Computed values

[EAM (force field)] FeNi4Pd4 (C2/m): bulk modulus B_0 = 156 GPa
[PET-OMat-S (machine-learned potential)] Nb2Mn3Al (P4/mmm): bulk modulus B_0 = 163 GPa